DFT results

Within r2SCAN, Nd2Ru3Pd (R-3m) is found to have a D_calc of 10.33 g/cm³, a decomposition energy (negative if stable) of 34 meV/atom and a D(EF) of 0.49 per eV per atom.
Within r2SCAN+rVV10, CaBi2 (C2/m) is found to have a D_calc of 7.94 g/cm³, a decomposition energy (negative if stable) of 143 meV/atom, a cohesive energy of the solid of 2.93 eV/atom and a D(EF) of 0.35 per eV per atom.
Sr3Nb4O12 (Im-3) was studied in r2SCAN, where its D_calc equals 5.37 g/cm³, its decomposition energy (negative if stable) equals 2 meV/atom, its cohesive energy of the solid equals 6.56 eV/atom and its D(EF) equals 0.20 per eV per atom.
Measurements on MnZnSb (ZrSiSe type, P4/nmm) find a density of 7.11 g/cm³ (refined occupancies Mn 0.889, Zn 0.942, X-ray diffraction). MnZnSb (P2_1/m) was studied in r2SCAN, where its D_calc equals 7.09 g/cm³, its decomposition energy (negative if stable) equals 38 meV/atom and its D(EF) equals 0.40 per eV per atom.
YTiGe (I4/mmm) (without spin polarization) was studied in r2SCAN+rVV10, where its D_calc equals 5.56 g/cm³, its cohesive energy of the solid equals 5.19 eV/atom and its D(EF) equals 1.445 per eV per atom.
Within r2SCAN, Zr2V2FeCo (Amm2) is found to have a D_calc of 7.11 g/cm³, a decomposition energy (negative if stable) of 52 meV/atom, a cohesive energy of the solid of 5.13 eV/atom and a D(EF) of 0.87 per eV per atom.
Within r2SCAN, Sc2AgTe (Cmcm) is found to have a D_calc of 5.82 g/cm³, a decomposition energy (negative if stable) of 74 meV/atom, a cohesive energy of the solid of 4.02 eV/atom and a D(EF) of 0.62 per eV per atom.
Ba5Nb5O17 (Immm) was studied in r2SCAN, where its D_calc equals 6.02 g/cm³, its decomposition energy (negative if stable) equals 9 meV/atom, its cohesive energy of the solid equals 6.52 eV/atom and its D(EF) equals 0.10 per eV per atom.
Within r2SCAN, CaAu4Zn2 (I4/mmm) is found to have a D_calc of 12.46 g/cm³, a decomposition energy (negative if stable) of -4 meV/atom, a cohesive energy of the solid of 3.17 eV/atom and a D(EF) of 0.29 per eV per atom.
Within r2SCAN, Y4MgN3 (P63/mmc) is found to have a D_calc of 4.77 g/cm³, a decomposition energy (negative if stable) of 47 meV/atom, a cohesive energy of the solid of 5.52 eV/atom and a D(EF) of 0.31 per eV per atom.
Within r2SCAN+rVV10, SbTe2Se6 (C2/m) is found to have a D_calc of 5.74 g/cm³, a decomposition energy (negative if stable) of 35 meV/atom, a cohesive energy of the solid of 2.72 eV/atom and a D(EF) of 0.29 per eV per atom.
Experiment gives ThSi2 (P6/mmm) a density of 7.78 g/cm³ (β, hexagonal, theoretical (X-ray) density). ThSi2 (P6/mmm) was studied in r2SCAN, where its D_calc equals 7.81 g/cm³, its cohesive energy of the solid equals 5.72 eV/atom and its D(EF) equals 0.429 per eV per atom.
Within r2SCAN+rVV10, Rb3PaSe4 (Cmmm) is found to have a D_calc of 4.80 g/cm³, a decomposition energy (negative if stable) of 41 meV/atom and a cohesive energy of the solid of 4.07 eV/atom.
LaNi6Si4 (P-6m2) was studied in r2SCAN, where its D_calc equals 7.01 g/cm³, its decomposition energy (negative if stable) equals 49 meV/atom, its cohesive energy of the solid equals 5.20 eV/atom and its D(EF) equals 0.54 per eV per atom.
Within optB86b-vdW, InAsS3 (Cmc2_1) is found to have a D_calc of 4.34 g/cm³ and a decomposition energy (negative if stable) of 8 meV/atom.
HoBiSe3 (R3m) was studied in r2SCAN+rVV10, where its D_calc equals 7.18 g/cm³ and its decomposition energy (negative if stable) equals 35 meV/atom.